Calculated properties

monoclinic Sr2MnZnO2Se2 (space group Cm)
functional: r²SCAN
maximum zone-centre vibrational frequency of the computational cell: 613.2 cm^-1
maximum spin magnetic moment on a single atom: 3.903 μB

orthorhombic PtSi2 (space group Pnnm)
functional: HSE
minimum optical phonon frequency ω_min at the Γ point (imaginary modes negative): 86.21 cm^-1

tetragonal Pt2HfGe2 (space group I4/mmm)
functional: HSE
average volume per atom: 17.4 Å3/atom

AgCuN2 (space group C2/m)
functional: GGA-PBEsol
average volume per atom: 11.1 Å3/atom

PrOF (space group P4/nmm)
functional: GGA-PBEsol
total magnetic moment per atom: 0.67 μ_B/atom

monoclinic BaPb2V6O18 (space group C2)
functional: N12
remark: doubtful: the cell and its end members may not have kept one structure
mixing energy relative to BaV2O6 and PbV2O6 in the C222 structure: -0.067 meV per atom

tetragonal Gd3RhZn2 (space group P4/mmm)
functional: r²SCAN
remark: without LO-TO splitting
highest-frequency Γ mode without LO–TO splitting: 136 cm^-1

TaAl4 (space group R-3m)
functional: HSE
DOS within ~0.2 eV of EF: 0.364 states/eV per atom

orthorhombic Ba6ZrSe5S3 (space group Fmm2)
functional: PET-OMAD-S+D3(BJ) (machine-learned potential)
K0: 44 GPa

cubic ordered Hf0.75Ti0.25RhSb (space group P-43m)
functional: EV93
harmonic mean of the directional hole effective masses: 0.458 m_e

rhombohedral InCu2Sn4 (space group R-3m), on the lattice of AgCu2Sn4
functional: GGA-PBEsol
remark: without LO-TO splitting
highest-frequency Γ mode without LO–TO splitting: 180 cm^-1

ReMoS3Te (space group P3m1), at 3 GPa
functional: LDA
DOS within ~0.2 eV of EF: 0.335 states/eV per atom

KRb3Ag4Se4 (space group I4mm)
functional: GGA-PBEsol
average volume per atom: 26.6 Å3/atom

rhombohedral Ca2Ni3Sn (space group R-3m)
functional: SevenNet-l3i5 (machine-learned potential)
isotropic shear modulus μ (Hill approximation): 32.09 GPa
VRH Young's modulus: 85.02 GPa
single-crystal elastic constant C11: 121.3 GPa
single-crystal elastic constant C12: 51.22 GPa
single-crystal elastic constant C13: 60.85 GPa
single-crystal elastic constant C33: 142.7 GPa

monoclinic Rb2YScS4 (space group P2/m)
functional: GGA-PBEsol
average volume per atom: 25.0 Å3/atom

L12 NbRu3, -1.6% biaxial strain in the (111) plane
functional: r²SCAN
minimum optical phonon frequency ω_min at the Γ point (imaginary modes negative): 139.3 cm^-1